Relaxed structures from a DFT study of Ga on As's site near the interface of Al2O3 on In0.5Ga0.5As(110)

They can include metastable forms and reference structures, such as a clean host or a free molecule. Learned potentials proposed many of the starting structures, and made any amorphous part.

A periodic cell (Al60As53Ga31H4In24O90, charge +3, net moment 1 μB), relaxed in r2SCAN:
262
Lattice="11.849 0 0 0 12.4576 0 0.4713 -0.3127 30.4117" pbc="T T T"
As 1.644 4.107 0.096
As 7.335 8.267 0.127
As 1.646 8.202 0.191
As 1.617 12.414 0.294
As 7.821 4.166 0.417
Ga 3.099 6.133 0.439
Ga 9.062 1.91 0.6
Ga 8.882 6.474 0.632
Ga 8.902 10.042 0.683
As 7.712 12.292 0.75
Ga 2.751 2.069 0.802
Ga 2.737 10.285 0.757
H 8.512 12.317 2.037
In 0.192 4.126 2.29
In 6.094 4.156 2.431
In 0.238 8.218 2.396
In 6.034 8.198 2.399
As 4.407 6.16 2.548
As 10.413 6.2 2.53
In 0.133 12.341 2.454
As 10.466 2.027 2.585
As 4.436 2.114 2.57
As 4.384 10.245 2.573
As 10.406 10.237 2.606
In 5.814 12.386 2.607
As 1.655 4.1 4.515
As 7.591 8.218 4.538
Ga 3.028 2.032 4.623
Ga 8.959 1.993 4.562
As 7.619 4.088 4.569
Ga 3.081 6.128 4.606
Ga 8.994 6.157 4.577
As 1.707 8.204 4.579
Ga 3.034 10.283 4.64
Ga 8.948 10.286 4.599
As 1.697 12.379 4.579
As 7.564 12.38 4.588
As 10.317 1.992 6.622
In 6.014 4.071 6.644
In 11.906 4.073 6.587
In 6.01 8.204 6.626
In 11.903 8.22 6.599
In 11.922 12.373 6.628
As 4.391 2.013 6.693
As 4.407 6.139 6.689
As 10.313 6.15 6.668
As 4.418 10.289 6.685
As 10.312 10.306 6.655
In 5.982 12.385 6.659
As 7.591 -0.084 8.715
Ga 2.982 2.007 8.73
Ga 8.95 1.988 8.668
As 1.619 4.073 8.706
As 7.588 4.064 8.75
Ga 2.998 6.13 8.71
Ga 8.961 6.129 8.739
As 1.635 8.206 8.694
As 7.594 8.2 8.731
Ga 3.004 10.267 8.708
Ga 8.946 10.287 8.706
As 1.661 12.361 8.72
In 5.861 -0.069 10.665
As 10.337 1.965 10.708
As 4.407 10.233 10.75
As 4.337 2.032 10.815
In 11.915 4.05 10.811
In 5.964 4.072 10.811
As 4.322 6.118 10.802
As 10.311 6.121 10.839
In 5.977 8.149 10.789
In 11.894 8.214 10.764
As 10.284 10.283 10.782
In 11.929 12.33 10.801
As 7.475 -0.081 12.701
Ga 8.886 1.953 12.667
Ga 8.84 10.288 12.777
As 1.819 12.315 12.815
Ga 3.062 1.99 12.94
As 7.541 4.029 12.924
Ga 3.001 6.077 12.889
Ga 8.901 6.094 12.877
As 1.658 8.223 12.85
As 7.546 8.163 12.893
Ga 3.151 10.235 12.854
As 1.6 3.998 12.969
As 10.382 1.741 14.641
In 11.819 8.318 14.846
In 12.056 12.091 14.8
In 6.02 -0.046 14.863
Ga 9.944 10.595 14.896
As 4.361 6.086 14.964
As 10.271 6.145 14.965
In 6.044 8.097 15.043
As 4.492 10.222 15.001
As 4.391 2 15.12
In 6.04 4.004 15.093
In 11.863 4.042 15.093
As 8.858 0.227 15.996
Ga 2.573 6.356 16.65
Ga 9.348 9.335 16.832
Ga 2.789 10.046 16.795
As 1.632 -0.163 16.997
Ga 2.805 1.993 17.047
As 8.017 3.559 16.993
Ga 9.035 5.782 17.105
As 1.115 8.27 17.097
As 1.468 4.199 17.288
As 7.503 7.727 17.294
Ga 9.858 1.7 17.649
H 3.551 9.589 18.176
H 7.271 3.653 18.312
O 3.535 6.674 18.274
O 10.403 9.922 18.341
O 11.038 2.817 18.563
O 3.431 1.5 18.904
O 10.003 5.492 18.901
O 10.456 0.517 19.126
O 5.03 4.129 19.125
Al 11.454 4.501 19.225
Al 11.033 11.344 19.208
Al 2.178 0.162 19.347
Al 3.862 5.38 19.412
Al 3.903 7.998 19.416
O 5.296 9.119 19.574
Al 7.098 8.479 19.676
O 8.107 9.923 19.668
Al 9.797 9.124 19.827
O 0.836 11.207 19.766
O 8.828 7.689 19.919
Al 4.062 2.751 19.995
O 6.343 11.68 19.989
Al 11.27 1.849 20.117
O 2.828 4.16 20.221
O 3.28 11.295 20.207
O 1.18 1.362 20.341
Al 9.036 6.047 20.297
O 2.323 8.389 20.307
O 5.984 2.345 20.411
Al 6.278 4.068 20.402
O 0.72 5.695 20.415
O 4.601 6.648 20.425
Al 4.964 10.683 20.36
O 7.388 5.422 20.53
Al 1.954 10.126 20.552
O 11.345 8.562 20.708
Al 6.369 0.733 20.811
O 10.983 3.612 20.817
O 10.131 10.769 20.78
Al 8.159 11.227 20.794
Al 0.844 7.41 20.91
O 8.111 0.565 21.116
O 6.768 7.989 21.427
Al 1.727 4.636 21.529
Al 5.938 6.394 21.591
O 10.725 1.191 21.75
O 3.609 2.194 21.681
Al 1.934 1.804 21.87
O 5.44 4.581 21.885
O 9.872 5.949 21.903
Al 11.256 9.979 22.013
O 5.268 0.423 22.084
O 5.046 10.229 22.106
O 1.263 9.996 22.173
Al 9.058 1.428 22.281
Al 10.239 4.225 22.312
O 7.805 10.522 22.409
O 1.199 3.227 22.555
O 8.781 3.16 22.642
Al 6.506 9.285 22.587
O 2.682 5.479 22.729
O 0.622 7.083 22.714
O 1.474 0.514 23.013
Al 4.861 1.993 23.03
Al 10.683 7.173 23.031
Al 11.527 0.434 23.13
O 5.216 6.653 23.166
O 10.471 8.901 23.194
O 11.086 11.255 23.329
Al 4.793 11.623 23.269
Al 4.382 5.068 23.369
O 8.988 0.449 23.744
O 11.184 4.406 23.769
Al 2.013 9.687 23.752
O 6.491 1.973 23.896
Al 2.012 6.642 23.943
O 2.929 8.204 23.854
Al 7.995 11.408 23.993
Al 7.618 3.317 24.144
O 4.319 3.444 24.06
O 4.131 0.749 24.174
O 6.17 8.774 24.212
O 3.268 10.9 24.168
O 6.293 11.701 24.206
O 11.228 1.584 24.418
Al 0.515 3.022 24.359
Al 4.567 7.686 24.43
Al 2.397 0.598 24.542
O 10.176 6.736 24.649
Al 10.75 10.046 24.628
O 6.92 4.771 24.658
O 3.655 6.05 24.935
O 0.733 9.7 24.935
O 2.116 2.273 24.992
O 8.894 10.272 24.976
Al 6.025 0.661 25.316
Al 9.536 1.299 25.266
Al 11.284 5.363 25.308
O 8.852 2.941 25.371
O 0.955 6.426 25.415
Al 3.742 2.843 25.614
O 12.139 3.869 25.914
Al 6.594 8.541 25.928
O 7.756 0.474 25.976
Al 3.377 11.045 26.006
O 2.11 -0.179 26.079
O 7.561 7.039 26.072
Al 9.31 7.055 26.176
O 4.86 8.211 26.155
Al 6.882 5.345 26.292
O 4.981 11.515 26.336
O 5.052 1.832 26.36
O 10.806 10.341 26.396
Al 3.825 5.646 26.676
O 3.035 4.027 26.777
O 10.234 5.673 26.79
Al 0.691 9.973 26.793
Al 9.015 10.122 26.81
O 10.115 1.442 26.912
O 2.56 9.735 26.851
O 7.168 9.849 26.957
O 5.418 5.467 27.11
Al 9.022 3.087 27.177
Al 1.225 6.852 27.166
Al 1.371 3.702 27.321
O 9.481 8.393 27.306
O 7.773 4.351 27.485
O 2.941 6.996 27.462
Al 3.778 8.596 27.545
O 12.188 8.306 27.611
Al 7.958 0.372 27.747
Al 5.796 10.769 27.731
O 0.984 1.99 27.842
Al 1.8 0.341 27.853
O 0.779 5.316 27.986
O 0.531 11.483 27.976
O 9.11 11.495 27.995
Al 4.997 1.247 28.113
O 6.32 -0.084 28.329
O 3.432 0.586 28.299
Al 11.127 1.882 28.263
O 8.053 2.03 28.273
O 10.44 3.531 28.346
Al 10.893 5.235 28.378
O 4.76 9.626 28.521
Al 10.697 8.274 28.635
Al 6.961 3.369 28.839
Al 10.756 11.502 28.796
O 5.442 2.622 29.045
O 10.533 6.63 29.379
O 10.721 0.732 29.521
O 10.604 9.833 29.504
H 4.643 5.865 29.713

A periodic cell (Al60As53Ga31H4In24O90, charge +1, net moment 1 μB), relaxed in r2SCAN:
262
Lattice="11.849 0 0 0 12.4576 0 0.4713 -0.3127 30.4117" pbc="T T T"
As 1.661 4.096 0.142
As 1.644 8.207 0.177
As 7.37 8.266 0.19
As 1.638 12.402 0.315
As 7.83 4.152 0.44
Ga 3.106 6.159 0.483
Ga 9.082 1.914 0.66
Ga 8.906 6.465 0.685
Ga 8.942 10.042 0.743
Ga 2.741 10.269 0.836
As 7.734 12.286 0.801
Ga 2.759 2.061 0.877
H 8.539 12.302 2.085
In 0.233 4.09 2.359
In 0.288 8.186 2.429
In 6.128 4.122 2.506
In 6.069 8.171 2.478
In 0.177 12.318 2.508
As 10.497 1.993 2.649
As 4.464 2.072 2.634
As 4.447 6.12 2.578
As 10.453 6.166 2.572
As 4.413 10.214 2.63
As 10.455 10.204 2.661
In 5.854 12.354 2.707
As 1.705 4.048 4.583
As 7.681 4.031 4.629
As 1.758 8.149 4.61
As 7.646 8.169 4.6
As 1.737 12.33 4.643
Ga 9.02 1.947 4.676
Ga 3.075 1.983 4.71
Ga 3.14 6.082 4.657
Ga 9.05 6.114 4.653
Ga 3.079 10.24 4.716
Ga 9.008 10.241 4.686
As 7.62 12.33 4.681
In 0.13 3.997 6.68
In 6.086 3.986 6.723
As 4.481 6.05 6.724
As 10.382 6.072 6.744
In 6.064 8.139 6.698
In 0.124 8.151 6.652
As 10.381 10.23 6.748
In 0.134 12.307 6.717
As 4.451 1.93 6.779
As 10.379 1.919 6.76
As 4.475 10.228 6.757
In 6.058 12.314 6.784
As 1.751 8.119 8.71
Ga 3.071 1.897 8.848
As 1.698 3.969 8.8
As 7.663 3.966 8.831
Ga 3.084 6.034 8.754
Ga 9.029 6.044 8.833
As 7.669 8.119 8.782
Ga 3.093 10.214 8.807
Ga 9.031 10.187 8.834
As 1.702 12.279 8.824
As 7.69 12.278 8.838
Ga 9.036 1.904 8.86
As 4.47 6.036 10.795
In 0.173 8.097 10.773
In 6.062 8.109 10.837
As 4.453 1.856 10.93
In 6.025 3.94 10.88
In 11.936 3.955 10.885
As 10.353 6.042 10.934
As 10.385 10.141 10.915
As 4.492 10.198 10.866
In 11.961 12.247 10.921
In 6.111 12.26 10.906
As 10.34 1.873 10.99
Ga 3.122 6.037 12.832
As 1.744 3.988 12.934
As 1.736 8.084 12.874
Ga 3.107 10.142 12.9
Ga 3.074 1.899 13
Ga 8.901 5.95 12.985
As 7.581 8.008 12.975
As 1.774 12.236 12.963
As 7.536 -0.013 13.125
Ga 8.936 2 13.082
As 7.502 3.971 13.057
Ga 9.562 9.433 13.159
In 11.575 8.368 14.6
Ga 9.263 11.375 14.675
In 11.787 12.155 14.816
As 10.578 2.04 15.01
As 4.331 6.051 14.984
As 10.328 6.054 15.005
In 5.98 8.068 15.049
As 4.397 10.153 15.04
In 12.081 4.136 15.052
In 5.883 -0.139 15.171
As 4.315 1.956 15.204
In 5.964 3.967 15.21
Ga 2.48 6.44 16.584
As 8.089 12.218 16.719
Ga 2.634 10.004 16.757
As 0.909 8.3 16.908
Ga 2.691 2.014 17.045
As 1.513 12.266 16.989
As 7.937 3.626 17.1
Ga 9.062 5.83 17.085
As 1.49 4.263 17.348
As 7.462 7.771 17.26
Ga 9.855 1.837 17.357
Ga 8.504 10.007 17.431
O 3.441 6.745 18.213
H 3.367 9.513 18.19
O 10.302 10.006 18.244
O 10.947 2.909 18.52
H 7.285 3.727 18.476
O 3.374 1.51 18.896
O 9.97 5.579 18.906
O 10.429 0.579 18.968
O 4.947 4.163 19.069
Al 11.011 11.417 19.069
Al 11.403 4.544 19.189
Al 2.113 0.188 19.311
Al 3.761 5.414 19.315
Al 3.835 8.056 19.34
O 5.248 9.161 19.532
O 8.043 9.964 19.507
Al 7.031 8.476 19.639
Al 9.838 9.142 19.749
O 0.754 11.225 19.783
Al 11.188 1.889 20.006
Al 4.001 2.786 19.959
O 8.794 7.773 19.959
O 6.299 11.695 19.964
O 2.779 4.193 20.211
O 3.223 11.319 20.176
O 1.109 1.4 20.291
Al 6.222 4.114 20.315
Al 8.983 6.11 20.285
O 4.538 6.676 20.341
O 2.28 8.413 20.297
Al 4.906 10.711 20.326
O 5.922 2.385 20.374
O 0.678 5.739 20.406
O 7.323 5.489 20.491
Al 1.901 10.146 20.518
O 11.344 8.612 20.646
O 10.05 10.785 20.705
Al 8.123 11.258 20.705
Al 6.322 0.77 20.754
O 10.943 3.656 20.794
Al 0.821 7.443 20.893
O 8.062 0.594 21.063
O 6.693 8.023 21.382
Al 1.67 4.668 21.5
Al 5.858 6.422 21.522
O 3.554 2.217 21.649
O 10.664 1.213 21.668
Al 1.873 1.84 21.812
O 5.386 4.61 21.825
O 9.817 5.992 21.893
Al 11.215 10.033 21.943
O 5.235 0.457 22.041
O 1.224 10.025 22.146
O 4.993 10.261 22.077
Al 9.01 1.463 22.223
Al 10.197 4.263 22.278
O 7.759 10.534 22.322
O 1.151 3.256 22.529
Al 6.449 9.313 22.543
O 8.74 3.192 22.611
O 2.625 5.507 22.707
O 0.578 7.126 22.698
O 1.424 0.549 22.963
Al 4.819 2.023 22.982
Al 10.641 7.212 23.01
Al 11.476 0.478 23.055
O 5.159 6.68 23.11
O 10.436 8.944 23.13
Al 4.755 11.663 23.23
Al 4.331 5.092 23.312
O 11.039 11.297 23.267
O 8.939 0.481 23.692
O 11.137 4.448 23.742
Al 1.979 9.717 23.715
O 2.894 8.232 23.827
O 6.45 2.004 23.863
Al 1.97 6.675 23.92
Al 7.968 11.422 23.907
O 4.283 3.474 24.018
O 4.088 0.779 24.129
Al 7.583 3.345 24.113
O 3.229 10.935 24.132
O 6.144 8.789 24.169
O 6.271 11.731 24.153
Al 0.471 3.052 24.317
O 11.176 1.618 24.356
Al 4.531 7.704 24.392
Al 2.351 0.622 24.493
O 6.899 4.801 24.641
O 10.151 6.792 24.637
Al 10.721 10.082 24.569
O 3.621 6.075 24.899
O 0.697 9.732 24.892
O 8.864 10.308 24.919
O 2.074 2.296 24.954
Al 9.492 1.32 25.228
Al 6.005 0.687 25.278
O 8.814 2.965 25.343
Al 11.251 5.397 25.283
O 0.924 6.453 25.398
Al 3.706 2.861 25.569
O 7.732 0.51 25.95
O 12.104 3.894 25.875
Al 6.563 8.562 25.89
O 2.065 -0.151 26.037
Al 3.343 11.082 25.973
O 7.536 7.066 26.056
O 4.828 8.235 26.11
Al 9.286 7.092 26.168
O 5.018 1.855 26.319
Al 6.858 5.366 26.278
O 10.773 10.373 26.338
O 4.958 11.543 26.28
Al 3.793 5.668 26.639
O 3.002 4.046 26.736
O 10.207 5.702 26.768
O 2.528 9.764 26.809
Al 0.653 10 26.755
Al 8.993 10.156 26.766
O 10.096 1.467 26.87
O 7.146 9.881 26.901
Al 8.996 3.108 27.149
O 5.385 5.503 27.074
Al 1.193 6.876 27.154
Al 1.337 3.719 27.278
O 9.456 8.432 27.292
O 2.913 7.021 27.426
O 7.745 4.369 27.474
Al 3.746 8.622 27.506
O 12.152 8.335 27.578
Al 7.937 0.394 27.722
Al 5.773 10.798 27.677
Al 1.766 0.361 27.821
O 0.952 2.014 27.813
O 0.495 11.504 27.948
O 0.756 5.327 27.96
O 9.09 11.515 27.97
Al 4.966 1.273 28.077
O 3.405 0.592 28.24
Al 11.092 1.899 28.241
O 6.294 -0.06 28.284
O 8.048 2.046 28.257
O 10.416 3.553 28.31
Al 10.867 5.257 28.36
O 4.748 9.648 28.457
Al 10.672 8.3 28.631
Al 6.963 3.376 28.85
Al 10.73 11.522 28.802
O 5.434 2.64 29.005
O 10.522 6.652 29.358
O 10.704 0.752 29.505
O 10.592 9.855 29.503
H 4.646 5.853 29.746

A periodic cell (Al60As53Ga31H4In24O90), relaxed in r2SCAN:
262
Lattice="11.849 0 0 0 12.4576 0 0.4713 -0.3127 30.4117" pbc="T T T"
As 1.685 4.096 0.153
As 1.678 8.205 0.18
As 7.389 8.265 0.204
As 1.665 12.396 0.321
As 7.844 4.149 0.442
Ga 3.136 6.154 0.489
Ga 9.102 1.912 0.664
Ga 8.925 6.462 0.689
Ga 8.962 10.044 0.745
Ga 2.774 10.267 0.842
As 7.754 12.286 0.818
Ga 2.784 2.059 0.881
H 8.563 12.301 2.1
In 0.265 4.089 2.373
In 0.32 8.184 2.43
In 6.158 4.121 2.521
In 6.099 8.171 2.497
In 0.213 12.318 2.518
As 10.525 1.992 2.649
As 4.491 2.073 2.641
As 4.477 6.12 2.585
As 10.481 6.164 2.572
As 4.445 10.215 2.638
As 10.486 10.204 2.653
In 5.884 12.357 2.736
As 1.737 4.05 4.596
As 7.717 4.031 4.637
As 1.79 8.151 4.612
As 7.684 8.168 4.611
Ga 9.058 1.947 4.686
Ga 3.109 1.986 4.723
Ga 3.173 6.083 4.665
Ga 9.091 6.113 4.664
Ga 3.114 10.241 4.727
Ga 9.046 10.242 4.681
As 1.772 12.332 4.652
As 7.655 12.33 4.704
In 0.179 3.992 6.71
In 6.125 3.991 6.737
As 4.516 6.053 6.728
In 0.165 8.15 6.662
In 6.102 8.139 6.714
As 10.423 10.233 6.732
In 0.177 12.31 6.734
As 4.491 1.934 6.789
As 10.419 1.919 6.765
As 10.425 6.069 6.754
As 4.514 10.229 6.764
In 6.096 12.318 6.818
As 1.793 8.121 8.717
As 1.754 3.956 8.825
As 7.704 3.968 8.837
Ga 3.127 6.032 8.77
Ga 9.067 6.052 8.848
As 7.708 8.13 8.791
Ga 3.142 10.214 8.825
Ga 9.069 10.204 8.811
As 1.751 12.277 8.835
Ga 3.139 1.879 8.883
Ga 9.079 1.908 8.872
As 7.721 12.288 8.873
As 4.529 6.023 10.792
In 0.204 8.131 10.78
In 6.069 3.917 10.893
In 11.973 3.962 10.902
As 10.395 6.056 10.941
In 6.108 8.11 10.861
As 4.537 10.2 10.886
As 10.404 10.178 10.881
In 12.001 12.265 10.929
As 4.524 1.81 10.973
As 10.375 1.883 10.993
In 6.22 12.208 11.019
Ga 3.166 6.042 12.82
As 1.815 8.097 12.842
As 1.781 3.997 12.941
Ga 3.164 10.173 12.939
Ga 3.094 1.887 13.024
Ga 8.928 5.929 12.994
As 7.618 8.002 13.001
As 1.765 12.234 13.001
Ga 9.001 1.945 13.125
As 7.547 3.927 13.056
Ga 9.647 9.385 13.125
As 7.691 -0.136 13.257
In 11.638 8.358 14.538
In 11.758 12.205 14.867
As 10.587 2.086 15.032
In 0.236 4.166 15.044
As 4.338 6.076 14.979
As 10.332 6.09 15.019
Ga 9.305 11.249 14.975
In 6.001 8.085 15.077
As 4.494 10.225 15.056
As 4.364 1.966 15.192
In 5.975 4.003 15.19
In 6.036 -0.061 15.323
Ga 2.464 6.452 16.571
Ga 2.695 10.028 16.724
As 1.584 -0.175 16.948
As 0.93 8.355 16.86
Ga 8.834 9.821 16.892
As 8.07 -0.171 17.036
Ga 2.729 2.018 17.025
As 7.912 3.679 17.05
Ga 9.001 5.864 17.074
Ga 9.717 1.804 17.333
As 1.488 4.258 17.347
As 7.44 7.779 17.283
O 3.409 6.754 18.209
H 3.357 9.521 18.186
O 10.296 9.965 18.245
H 7.221 3.77 18.407
O 10.854 2.889 18.499
O 3.362 1.511 18.892
O 9.937 5.558 18.889
O 10.474 0.543 18.969
O 4.907 4.168 19.061
Al 11.353 4.51 19.149
Al 10.966 11.371 19.099
Al 2.087 0.181 19.286
Al 3.714 5.414 19.305
Al 3.804 8.055 19.344
O 5.211 9.153 19.547
Al 7.01 8.492 19.636
O 8.014 9.931 19.647
Al 9.72 9.157 19.733
O 0.75 11.215 19.73
O 8.753 7.728 19.921
Al 11.171 1.864 19.971
Al 3.974 2.789 19.954
O 6.259 11.702 19.974
O 2.744 4.187 20.212
O 3.202 11.322 20.186
O 1.097 1.397 20.278
Al 6.184 4.119 20.303
Al 8.955 6.086 20.268
O 4.494 6.668 20.345
O 2.237 8.415 20.287
Al 4.883 10.708 20.326
O 5.894 2.394 20.362
O 0.65 5.753 20.395
O 7.295 5.47 20.5
Al 1.877 10.151 20.503
Al 6.299 0.781 20.737
O 11.265 8.603 20.659
O 10.047 10.81 20.709
Al 8.089 11.271 20.715
O 10.951 3.653 20.778
Al 0.766 7.455 20.875
O 8.035 0.609 21.064
O 6.667 8.015 21.388
Al 1.624 4.674 21.484
Al 5.83 6.423 21.515
O 3.536 2.219 21.648
O 10.65 1.222 21.663
Al 1.855 1.84 21.796
O 5.345 4.605 21.819
O 9.794 5.985 21.881
Al 11.169 10.024 21.937
O 5.239 0.482 22.056
O 1.185 10.033 22.131
O 4.982 10.274 22.086
Al 8.997 1.467 22.214
Al 10.192 4.262 22.255
O 7.74 10.562 22.355
O 1.135 3.253 22.526
Al 6.445 9.32 22.535
O 8.734 3.196 22.606
O 2.581 5.509 22.701
O 0.545 7.14 22.693
Al 11.463 0.478 23.042
O 1.411 0.552 22.955
Al 4.805 2.042 22.975
Al 10.605 7.22 22.989
O 5.13 6.675 23.107
O 10.402 8.951 23.15
Al 4.749 11.68 23.228
Al 4.284 5.097 23.29
O 11.017 11.302 23.27
O 8.918 0.498 23.695
O 11.124 4.448 23.726
Al 1.951 9.732 23.694
O 2.868 8.247 23.817
O 6.436 2.031 23.875
Al 1.936 6.69 23.903
Al 7.946 11.442 23.923
O 4.264 3.488 24.018
O 4.077 0.8 24.134
Al 7.588 3.36 24.104
O 3.201 10.955 24.119
O 6.124 8.792 24.163
O 6.248 11.751 24.177
Al 0.458 3.054 24.299
O 11.169 1.617 24.35
Al 4.506 7.71 24.38
Al 2.339 0.622 24.482
O 6.919 4.817 24.64
O 10.122 6.785 24.621
Al 10.702 10.095 24.573
O 3.584 6.088 24.889
O 0.683 9.748 24.891
O 8.847 10.331 24.936
O 2.056 2.296 24.955
Al 9.494 1.332 25.219
Al 6.003 0.73 25.264
O 8.813 2.974 25.342
Al 11.227 5.4 25.262
O 0.896 6.46 25.389
Al 3.69 2.859 25.561
O 12.083 3.899 25.859
Al 6.54 8.567 25.883
O 2.051 -0.146 26.032
O 7.715 0.528 25.953
Al 3.318 11.075 25.958
O 7.517 7.073 26.061
O 4.805 8.238 26.104
Al 9.267 7.094 26.154
O 5.006 1.865 26.323
Al 6.846 5.37 26.276
O 10.759 10.372 26.349
O 4.921 11.528 26.296
Al 3.773 5.672 26.62
O 2.987 4.049 26.725
O 10.192 5.708 26.759
O 2.509 9.763 26.81
Al 0.64 10.001 26.753
Al 8.974 10.156 26.77
O 10.087 1.466 26.866
O 7.126 9.879 26.906
Al 8.981 3.108 27.145
O 5.365 5.503 27.057
Al 1.177 6.874 27.142
Al 1.32 3.721 27.252
O 9.441 8.431 27.286
O 2.895 7.018 27.421
O 7.728 4.367 27.478
Al 3.729 8.621 27.504
O 12.142 8.334 27.576
Al 7.917 0.394 27.721
Al 5.748 10.793 27.68
Al 1.755 0.372 27.804
O 0.938 2.024 27.807
O 0.489 11.513 27.946
O 0.744 5.322 27.95
O 9.072 11.518 27.973
Al 4.953 1.277 28.077
O 3.384 0.619 28.246
Al 11.08 1.903 28.234
O 6.275 -0.062 28.286
O 8.043 2.044 28.262
O 10.402 3.556 28.303
Al 10.855 5.259 28.346
O 4.735 9.634 28.467
Al 10.658 8.3 28.621
Al 10.72 11.525 28.789
Al 6.96 3.373 28.858
O 5.433 2.634 29.015
O 10.521 6.652 29.351
O 10.703 0.754 29.499
O 10.588 9.857 29.491
H 4.677 5.843 29.752
